First-principles data

crystal	space group	case	functional	remark	result
Ag-Zn compound AgZn₄	C2/m	(001) face, 11.6 Å film	r²SCAN+D4	-	vacuum work function 4.18 eV
GaAlAsSb	R3m	(112̄0) face, 10.4 Å film	HSE	doubtful: it includes the strain energy of another functional's geometry	specific surface energy 0.58 J/m²
HfIrGe (hafnium iridium germanide)	Pnma	(100) face, 12.9 Å film	HSE	-	vacuum work function 3.17 eV
Rh-Pt-Sn compound RhPt₂Sn₄	R3̄m	(101̄1) face, 7.2 Å film	GGA-PBEsol	-	vacuum work function 4.27 eV
TaSn₄Se₁₀ (tantalum tin selenide)	P3̄m1	neutral Sn vacancy (site 2 of 2), 45-atom cell, from the pure elements	rVV10	doubtful: the cells may differ in a second way, such as a distortion that only some of them made, so their differences needn't come from the stated change	E_form 2.01 eV
Sr2CuGaO3S	P4/nmm	(100) surface, 9.6 Å film	LDA+U	doubtful: it includes the strain energy of another functional's geometry	specific surface energy 1.25 J/m²
NaAuS₂O₈	P2₁/c	-	HSEsol	doubtful	calculated largest eigenvalue gap in the neighborhood of the Fermi level 3.418 eV
RuIrNi2Al4	R-3m	Pt substituting for Ir, 1 in 4	r²SCAN-L	doubtful: it includes the strain energy of another functional's geometry	substitutional energy 0.07 eV
Y-Ir-Pd-Al compound Y₃IrPd₂Al₃	P6̄2m	(101̄0) face, 12.1 Å film	HSE	-	vacuum work function 3.00 eV
TaMoS3Se	Cm	-	r²SCAN+D3(BJ)	-	formation energy -1.07 eV per atom
WRh2Al	P4/mmm	-	HSE	-	elastic stiffness constant C33 434.4 GPa; elastic stiffness constant C44 182.8 GPa; Poisson's ratio νH in the Hill approximation 0.254; polycrystalline P-wave velocity 6.226 km/s; transverse wave speed cT in a polycrystalline solid 3.573 km/s; θD from elastic constants 493.7 K
Ca-Y-Rh compound CaYRh₂	P4/mmm	-	PET-OMat-S (machine-learned potential)	-	bulk modulus B0 79 GPa